gaseous BF3, name: boron trifluoride
functional: G0W0@ωB97X-D3(BJ)//ωB97X-D3(BJ)
remark: not checked against measurements
binding energy of the occupied level numbered 5 from the HOMO, degenerate sets counted once: 20.1 eV
binding energy of the occupied level numbered 6 from the HOMO, degenerate sets counted once: 21.3 eV
binding energy of the occupied level numbered 7 from the HOMO, degenerate sets counted once: 38.9 eV
binding energy of the occupied level numbered 8 from the HOMO, degenerate sets counted once: 40.0 eV

gaseous CH3C≡CH, name: propyne
functional: G0W0@ωB97X-D3(BJ)//ωB97X-D3(BJ)
remark: not checked against measurements
binding energy of the occupied level numbered 5 from the HOMO, degenerate sets counted once: 23.0 eV
binding energy of the occupied level numbered 6 from the HOMO, degenerate sets counted once: 25.1 eV